Relaxed structures from a DFT study of an Al vacancy near the interface of pseudomorphic Al0.5Ga0.5N on GaN(0001)

They can include metastable forms and reference structures, such as a clean host or a free molecule. Learned potentials proposed many of the starting structures, and made any amorphous part.

A periodic cell (Al79Ga240N320, charge -2, net moment 1 μB), relaxed in HSE06:
639
Lattice="12.7344 11.0283 0 -12.7344 11.0283 0 0 0 25.6158" pbc="T T T"
N -9.557 12.864 0.634
N -0.01 1.843 0.741
N -4.781 4.592 0.687
N -1.596 4.599 0.732
N 1.58 4.6 0.685
N 4.781 4.601 0.725
N -6.37 7.347 0.686
N -3.185 7.354 0.73
N -0.006 7.355 0.685
N 3.184 7.356 0.726
N 6.365 7.354 0.682
N -11.144 10.099 0.741
N -7.962 10.098 0.686
N -4.774 10.11 0.727
N -1.596 10.109 0.684
N 1.592 10.111 0.729
N 4.772 10.109 0.684
N 7.959 10.111 0.73
N 11.137 10.107 0.688
N -6.361 12.87 0.725
N -3.185 12.865 0.683
N 0.002 12.867 0.73
N 3.18 12.864 0.685
N 6.366 12.866 0.731
N 9.543 12.865 0.688
N -4.776 15.624 0.682
N -1.59 15.623 0.73
N 1.588 15.62 0.686
N 4.776 15.621 0.731
N -3.182 18.381 0.729
N -0.005 18.375 0.687
N 3.184 18.375 0.732
Ga -3.19 3.673 1.335
Ga 0.003 3.682 1.346
Ga 3.177 3.662 1.297
Ga -4.782 6.43 1.333
Ga -1.589 6.438 1.346
Ga 1.585 6.43 1.329
Ga 4.778 6.433 1.34
Ga -9.545 9.191 1.346
Ga -6.374 9.188 1.329
Ga -3.182 9.195 1.345
Ga -0.007 9.188 1.332
Ga 3.187 9.191 1.345
Ga 6.361 9.186 1.332
Ga 9.554 9.192 1.348
Ga -1.6 11.945 1.332
Ga 1.595 11.949 1.348
Ga 4.768 11.943 1.335
Ga 7.961 11.949 1.349
Ga 11.135 11.944 1.337
Ga -11.13 11.955 1.319
Ga -7.975 11.95 1.297
Ga -4.776 11.951 1.341
Ga -6.366 14.707 1.337
Ga -3.192 14.701 1.33
Ga 0.003 14.706 1.348
Ga 3.177 14.701 1.335
Ga 6.37 14.706 1.349
Ga -4.783 17.458 1.33
Ga -1.59 17.462 1.348
Ga 1.585 17.457 1.335
Ga 4.779 17.463 1.347
Ga -0.007 20.213 1.337
N -3.188 3.675 3.299
N -0.002 3.679 3.306
N 3.18 3.674 3.278
N -4.778 6.431 3.298
N -1.592 6.435 3.305
N 1.588 6.435 3.295
N 4.775 6.436 3.301
N -9.55 9.188 3.306
N -6.369 9.187 3.295
N -3.182 9.191 3.304
N -0.003 9.19 3.296
N 3.184 9.193 3.304
N 6.363 9.19 3.296
N 9.55 9.191 3.306
N -11.142 11.948 3.291
N -7.964 11.946 3.278
N -4.774 11.947 3.302
N -1.595 11.946 3.296
N 1.592 11.949 3.306
N 4.772 11.946 3.298
N 7.958 11.948 3.307
N 11.136 11.944 3.301
N -6.366 14.706 3.3
N -3.186 14.703 3.295
N 0.001 14.705 3.306
N 3.18 14.702 3.299
N 6.367 14.705 3.307
N -4.779 17.461 3.295
N -1.592 17.461 3.306
N 1.588 17.459 3.299
N 4.776 17.461 3.306
N -0.006 20.215 3.3
Ga 0.001 1.836 3.921
Ga -4.776 4.596 3.935
Ga -1.593 4.595 3.93
Ga 1.595 4.594 3.922
Ga 4.77 4.592 3.916
Ga -6.368 7.354 3.932
Ga -3.186 7.352 3.929
Ga 0 7.353 3.931
Ga 3.181 7.351 3.926
Ga 6.366 7.351 3.93
Ga -11.144 10.112 3.921
Ga -7.96 10.114 3.922
Ga -4.778 10.109 3.926
Ga -1.593 10.11 3.932
Ga 1.589 10.108 3.93
Ga 4.775 10.109 3.933
Ga 7.956 10.108 3.931
Ga 11.141 10.109 3.935
Ga -9.551 12.867 3.917
Ga -6.374 12.865 3.916
Ga -3.186 12.867 3.93
Ga -0.003 12.865 3.931
Ga 3.183 12.866 3.935
Ga 6.364 12.865 3.932
Ga 9.55 12.867 3.935
Ga -4.778 15.623 3.929
Ga -1.595 15.622 3.93
Ga 1.591 15.623 3.935
Ga 4.773 15.623 3.932
Ga -3.187 18.379 3.93
Ga -0.001 18.38 3.935
Ga 3.181 18.38 3.93
N -0.002 1.837 5.885
N -4.777 4.595 5.894
N -1.594 4.596 5.891
N 1.591 4.596 5.885
N 4.773 4.595 5.881
N -6.368 7.352 5.892
N -3.186 7.352 5.89
N -0.001 7.353 5.891
N 3.182 7.353 5.888
N 6.366 7.353 5.89
N -11.145 10.109 5.885
N -7.96 10.11 5.885
N -4.777 10.109 5.888
N -1.593 10.11 5.892
N 1.59 10.109 5.891
N 4.774 10.11 5.893
N 7.957 10.109 5.892
N 11.141 10.109 5.894
N -9.552 12.867 5.881
N -6.369 12.866 5.881
N -3.184 12.867 5.89
N -0.001 12.866 5.891
N 3.183 12.866 5.894
N 6.365 12.866 5.893
N 9.549 12.866 5.894
N -4.776 15.624 5.889
N -1.593 15.623 5.891
N 1.591 15.622 5.894
N 4.774 15.622 5.892
N -3.185 18.38 5.891
N -0.001 18.38 5.894
N 3.182 18.379 5.891
Ga -3.184 3.677 6.525
Ga 0 3.675 6.518
Ga 3.183 3.675 6.515
Ga -4.776 6.434 6.525
Ga -1.593 6.433 6.523
Ga 1.591 6.432 6.52
Ga 4.773 6.431 6.519
Ga -9.552 9.192 6.518
Ga -6.369 9.192 6.52
Ga -3.186 9.191 6.523
Ga -0.001 9.19 6.524
Ga 3.182 9.189 6.524
Ga 6.366 9.19 6.525
Ga 9.549 9.189 6.525
Ga -11.143 11.948 6.517
Ga -7.961 11.949 6.515
Ga -4.779 11.948 6.519
Ga -1.594 11.947 6.524
Ga 1.59 11.946 6.526
Ga 4.774 11.947 6.527
Ga 7.958 11.947 6.526
Ga 11.143 11.948 6.522
Ga -6.371 14.703 6.516
Ga -3.185 14.704 6.522
Ga -0.002 14.704 6.525
Ga 3.183 14.704 6.527
Ga 6.366 14.704 6.526
Ga -4.777 17.461 6.523
Ga -1.594 17.461 6.525
Ga 1.591 17.461 6.525
Ga 4.774 17.461 6.524
Ga 0.001 20.219 6.522
N -3.185 3.676 8.482
N -0.001 3.676 8.479
N 3.183 3.676 8.472
N -4.776 6.433 8.482
N -1.594 6.434 8.482
N 1.591 6.434 8.477
N 4.774 6.434 8.478
N -9.552 9.19 8.479
N -6.368 9.19 8.477
N -3.185 9.19 8.482
N -0.001 9.191 8.481
N 3.182 9.191 8.483
N 6.366 9.191 8.482
N 9.549 9.19 8.484
N -11.144 11.947 8.476
N -7.96 11.948 8.472
N -4.777 11.947 8.478
N -1.593 11.947 8.481
N 1.59 11.947 8.486
N 4.774 11.947 8.484
N 7.957 11.947 8.486
N 11.142 11.948 8.48
N -6.368 14.705 8.476
N -3.184 14.705 8.479
N -0.001 14.704 8.485
N 3.183 14.704 8.484
N 6.366 14.704 8.486
N -4.776 17.462 8.479
N -1.593 17.461 8.484
N 1.591 17.461 8.482
N 4.774 17.46 8.483
N -0.001 20.218 8.48
Ga 0 1.838 9.115
Ga -4.775 4.596 9.118
Ga -1.593 4.595 9.116
Ga 1.593 4.596 9.111
Ga 4.773 4.594 9.113
Ga -6.367 7.354 9.115
Ga -3.186 7.352 9.119
Ga 0 7.352 9.115
Ga 3.182 7.351 9.116
Ga 6.366 7.352 9.115
Ga -11.144 10.111 9.115
Ga -7.959 10.112 9.111
Ga -4.778 10.11 9.116
Ga -1.592 10.11 9.117
Ga 1.589 10.108 9.12
Ga 4.775 10.109 9.118
Ga 7.957 10.108 9.12
Ga 11.143 10.11 9.115
Ga -9.55 12.868 9.11
Ga -6.37 12.866 9.113
Ga -3.185 12.867 9.114
Ga -0.003 12.865 9.12
Ga 3.183 12.866 9.119
Ga 6.365 12.865 9.121
Ga 9.552 12.867 9.116
Ga -4.776 15.624 9.112
Ga -1.595 15.622 9.12
Ga 1.591 15.624 9.118
Ga 4.773 15.623 9.121
Ga -3.186 18.379 9.12
Ga 0 18.381 9.116
Ga 3.182 18.381 9.116
N -0.002 1.836 11.072
N -4.774 4.597 11.073
N -1.596 4.595 11.073
N 1.594 4.598 11.063
N 4.772 4.595 11.068
N -6.366 7.353 11.069
N -3.187 7.352 11.077
N 0.001 7.354 11.069
N 3.18 7.352 11.072
N 6.369 7.354 11.069
N -11.146 10.109 11.072
N -7.957 10.111 11.063
N -4.778 10.108 11.072
N -1.591 10.111 11.072
N 1.588 10.107 11.079
N 4.776 10.11 11.073
N 7.956 10.108 11.079
N 11.144 10.11 11.069
N -9.549 12.868 11.062
N -6.37 12.865 11.067
N -3.182 12.868 11.068
N -0.003 12.865 11.079
N 3.185 12.867 11.074
N 6.364 12.864 11.08
N 9.552 12.868 11.071
N -4.773 15.626 11.065
N -1.595 15.622 11.077
N 1.593 15.624 11.073
N 4.772 15.621 11.079
N -3.186 18.38 11.078
N 0.002 18.381 11.071
N 3.18 18.378 11.073
Ga -3.185 3.676 11.719
Ga 0.002 3.679 11.701
Ga 3.182 3.675 11.716
Ga -4.779 6.433 11.719
Ga -1.591 6.435 11.707
Ga 1.589 6.432 11.717
Ga 4.776 6.433 11.706
Ga -9.548 9.192 11.7
Ga -6.37 9.191 11.716
Ga -3.185 9.193 11.709
Ga -0.004 9.188 11.72
Ga 3.184 9.188 11.71
Ga 6.364 9.187 11.72
Ga 9.553 9.191 11.709
Ga -7.962 11.948 11.716
Ga -4.777 11.949 11.706
Ga -1.597 11.946 11.719
Ga 1.592 11.947 11.71
Ga 4.772 11.944 11.72
Ga 7.961 11.948 11.709
Ga 11.141 11.946 11.716
Ga -11.137 11.951 11.706
Ga -6.367 14.706 11.702
Ga -3.189 14.703 11.717
Ga 0 14.705 11.709
Ga 3.18 14.703 11.72
Ga 6.369 14.706 11.709
Ga -4.779 17.459 11.718
Ga -1.591 17.463 11.708
Ga 1.589 17.461 11.719
Ga 4.777 17.464 11.707
Ga -0.002 20.218 11.716
N 0.028 3.697 13.646
N -9.519 9.205 13.646
N -6.333 14.725 13.643
N -3.214 3.659 13.682
N 3.154 3.661 13.671
N -4.806 6.416 13.683
N 1.561 6.419 13.675
N -1.563 6.453 13.658
N 4.806 6.455 13.651
N -6.396 9.172 13.675
N -3.155 9.21 13.659
N -0.032 9.174 13.683
N 3.214 9.208 13.661
N 6.338 9.174 13.683
N 9.583 9.209 13.661
N -7.988 11.931 13.671
N -1.622 11.931 13.682
N 4.745 11.929 13.685
N 11.111 11.93 13.678
N -11.108 11.968 13.657
N -4.743 11.965 13.651
N 1.622 11.965 13.661
N 7.99 11.966 13.661
N -3.213 14.688 13.68
N 0.031 14.722 13.66
N 3.153 14.686 13.685
N 6.398 14.722 13.661
N -4.805 17.446 13.68
N 1.562 17.444 13.683
N -1.561 17.479 13.66
N 4.806 17.479 13.658
N -0.031 20.2 13.678
Ga 0.003 1.846 14.272
Al -4.776 4.595 14.27
Ga -1.586 4.598 14.283
Al 1.592 4.594 14.268
Ga 4.78 4.596 14.286
Ga 3.186 7.348 14.288
Al 6.364 7.349 14.27
Al -6.369 7.356 14.271
Ga -3.182 7.356 14.284
Al 0 7.351 14.271
Ga -11.135 10.109 14.272
Al -7.961 10.112 14.268
Ga -4.778 10.115 14.288
Al -1.596 10.109 14.271
Ga 1.594 10.108 14.285
Al 4.774 10.106 14.271
Ga 7.963 10.11 14.284
Al 11.145 10.111 14.27
Al -9.542 12.873 14.28
Ga -6.366 12.872 14.286
Al -3.189 12.866 14.269
Ga 0.001 12.867 14.284
Al 3.182 12.865 14.27
Ga 6.37 12.867 14.283
Al 9.552 12.867 14.269
Al -4.78 15.622 14.268
Ga -1.592 15.624 14.284
Al 1.59 15.623 14.269
Ga 4.778 15.627 14.283
Ga -3.182 18.382 14.284
Al -0.001 18.381 14.269
Ga 3.188 18.386 14.283
N 1.543 4.582 16.14
N -7.996 10.075 16.14
N 0.025 1.863 16.22
N -4.808 4.574 16.163
N -1.568 4.616 16.237
N 4.821 4.618 16.215
N -6.399 7.329 16.161
N -0.037 7.339 16.161
N 6.338 7.338 16.16
N -3.159 7.372 16.238
N 3.211 7.367 16.239
N -11.109 10.12 16.22
N -4.752 10.129 16.239
N -1.628 10.094 16.163
N 1.62 10.126 16.239
N 4.744 10.09 16.164
N 7.991 10.128 16.239
N 11.116 10.094 16.165
N 3.152 12.846 16.163
N 9.52 12.848 16.162
N -9.575 12.854 16.164
N -6.327 12.897 16.215
N -3.213 12.85 16.159
N 0.03 12.883 16.238
N 6.397 12.881 16.239
N -4.8 15.611 16.159
N -1.56 15.641 16.238
N 1.56 15.603 16.163
N 4.805 15.636 16.238
N -3.151 18.401 16.239
N -0.03 18.362 16.163
N 3.212 18.391 16.237
Ga -3.19 3.673 16.811
Al 0.014 3.687 16.804
Ga -4.787 6.43 16.811
Al -1.587 6.441 16.807
Ga 1.582 6.414 16.824
Al 4.782 6.425 16.819
Al -9.535 9.198 16.804
Ga -6.39 9.194 16.824
Al -3.186 9.199 16.809
Ga -0.014 9.184 16.812
Al 3.188 9.186 16.809
Ga 6.36 9.181 16.812
Al 9.562 9.196 16.807
Ga -1.607 11.945 16.812
Al 1.597 11.949 16.806
Ga 4.767 11.939 16.81
Ga 11.143 11.949 16.814
Al -11.118 11.962 16.752
Al -4.782 11.959 16.819
Al 7.968 11.951 16.805
Al -6.366 14.707 16.808
Ga -3.197 14.699 16.811
Al 0.005 14.707 16.806
Ga 3.175 14.698 16.81
Al 6.374 14.706 16.806
Ga -4.786 17.456 16.812
Al -1.585 17.466 16.805
Ga 1.585 17.457 16.811
Al 4.784 17.465 16.806
Ga 0.002 20.217 16.813
Ga 3.177 3.676 16.875
Ga -7.964 11.944 16.875
N -11.375 11.813 18.612
N 0.023 3.712 18.698
N 3.134 3.914 18.709
N -1.568 6.463 18.7
N 4.836 6.497 18.7
N -9.51 9.191 18.698
N -3.149 9.211 18.701
N 3.218 9.218 18.7
N 9.591 9.214 18.701
N -7.781 11.788 18.709
N -4.695 11.971 18.7
N 1.629 11.969 18.699
N 7.991 11.971 18.699
N -6.324 14.732 18.694
N 0.037 14.725 18.699
N 6.401 14.719 18.7
N -1.556 17.478 18.698
N 4.812 17.466 18.7
N -3.215 3.657 18.77
N -4.8 6.396 18.768
N 1.522 6.473 18.772
N -6.372 9.112 18.772
N -0.042 9.194 18.769
N 6.347 9.188 18.77
N -1.611 11.938 18.769
N 4.744 11.93 18.768
N 11.096 11.933 18.771
N -3.209 14.693 18.769
N 3.152 14.682 18.768
N 1.562 17.437 18.77
N -4.798 17.451 18.77
N -0.034 20.183 18.771
Al -4.777 4.584 19.339
Ga -1.582 4.611 19.34
Al 1.602 4.62 19.334
Ga 4.754 4.585 19.326
Al -6.363 7.326 19.343
Ga 3.193 7.343 19.326
Ga -3.183 7.363 19.338
Al -0.021 7.373 19.342
Al 6.367 7.359 19.339
Al -7.935 10.108 19.334
Ga -4.783 10.126 19.327
Al -1.606 10.117 19.337
Ga 1.6 10.112 19.336
Al 4.77 10.104 19.336
Ga 7.974 10.119 19.339
Al 11.146 10.11 19.339
Ga -6.39 12.856 19.326
Al -3.183 12.867 19.339
Ga 0.013 12.872 19.338
Al 3.178 12.861 19.337
Ga 6.375 12.868 19.338
Al 9.541 12.866 19.34
Al -4.792 15.617 19.335
Ga -1.586 15.627 19.338
Al 1.587 15.618 19.338
Ga 4.784 15.622 19.339
Ga -3.173 18.386 19.338
Al -0.006 18.368 19.339
Ga 3.2 18.381 19.34
Ga -0.018 1.889 19.375
Ga -11.108 10.068 19.375
N -4.811 4.569 21.233
N 1.538 4.595 21.235
N -6.4 7.316 21.237
N -0.047 7.345 21.237
N 6.339 7.342 21.234
N -7.988 10.064 21.235
N -1.63 10.095 21.232
N 4.741 10.091 21.231
N 11.109 10.089 21.234
N 3.149 12.845 21.231
N 9.51 12.846 21.233
N -3.211 12.85 21.235
N -4.807 15.608 21.232
N 1.558 15.6 21.232
N -0.036 18.354 21.233
N 0.015 1.861 21.317
N -1.568 4.617 21.305
N 4.814 4.624 21.3
N -3.158 7.371 21.302
N 3.213 7.374 21.297
N -11.116 10.111 21.317
N -4.746 10.126 21.298
N 1.621 10.13 21.3
N 7.992 10.13 21.302
N -6.325 12.888 21.3
N 0.034 12.885 21.302
N 6.396 12.882 21.301
N -1.559 15.641 21.301
N 4.805 15.635 21.302
N -3.15 18.4 21.301
N 3.214 18.39 21.305
N -9.606 12.836 21.509
Ga 3.171 3.641 21.812
Ga -7.997 11.956 21.812
Ga -3.191 3.67 21.868
Al 0.013 3.687 21.875
Ga -4.785 6.424 21.869
Al -1.59 6.44 21.869
Ga 1.58 6.428 21.861
Al 4.779 6.429 21.857
Al -9.536 9.197 21.875
Ga -6.38 9.185 21.861
Al -3.185 9.198 21.864
Ga -0.015 9.19 21.867
Al 3.188 9.189 21.863
Ga 6.359 9.185 21.866
Al 9.558 9.194 21.868
Ga -1.604 11.946 21.867
Al 1.597 11.95 21.868
Ga 4.764 11.939 21.866
Ga 11.131 11.943 21.873
Al -11.128 11.957 21.889
Al -4.78 11.955 21.858
Al 7.964 11.951 21.87
Al -6.374 14.702 21.855
Ga -3.199 14.699 21.864
Al 0.004 14.707 21.868
Ga 3.173 14.697 21.867
Al 6.373 14.705 21.87
Ga -4.787 17.454 21.863
Al -1.587 17.462 21.869
Ga 1.583 17.455 21.867
Al 4.781 17.462 21.871
Ga -0.009 20.209 21.873
N -3.22 3.655 23.831
N 0.029 3.698 23.774
N 3.146 3.698 23.837
N -4.808 6.408 23.831
N 1.551 6.427 23.828
N -1.56 6.456 23.768
N 4.813 6.465 23.761
N -9.519 9.204 23.774
N -6.395 9.159 23.829
N -3.148 9.21 23.764
N -0.036 9.177 23.829
N 3.217 9.215 23.763
N 6.333 9.176 23.828
N 9.582 9.209 23.766
N -11.163 11.936 23.804
N -7.96 11.905 23.837
N -1.623 11.93 23.829
N 4.739 11.929 23.828
N 11.092 11.924 23.833
N -4.731 11.966 23.762
N 1.627 11.969 23.765
N 7.988 11.968 23.767
N -6.331 14.727 23.762
N -3.217 14.686 23.828
N 0.035 14.724 23.766
N 3.148 14.683 23.828
N 6.401 14.723 23.767
N -4.809 17.444 23.827
N 1.556 17.438 23.83
N -1.56 17.477 23.766
N 4.809 17.476 23.768
N -0.045 20.185 23.833
Al -9.556 12.864 24.279
Ga -0.007 1.838 24.4
Al -4.779 4.591 24.401
Ga -1.586 4.599 24.391
Al 1.593 4.599 24.392
Ga 4.772 4.599 24.374
Al -6.37 7.348 24.398
Ga -3.18 7.357 24.389
Al -0.005 7.354 24.397
Ga 3.188 7.354 24.382
Al 6.361 7.351 24.394
Ga -11.147 10.104 24.4
Al -7.956 10.11 24.393
Ga -4.774 10.115 24.382
Al -1.598 10.109 24.398
Ga 1.597 10.112 24.388
Al 4.77 10.107 24.397
Ga 7.963 10.112 24.39
Al 11.136 10.105 24.401
Ga -6.367 12.863 24.374
Al -3.19 12.864 24.395
Ga 0.004 12.869 24.39
Al 3.178 12.864 24.4
Ga 6.369 12.868 24.392
Al 9.542 12.864 24.402
Al -4.786 15.619 24.393
Ga -1.591 15.623 24.389
Al 1.587 15.62 24.4
Ga 4.779 15.625 24.392
Ga -3.181 18.381 24.389
Al -0.008 18.373 24.401
Ga 3.188 18.384 24.391
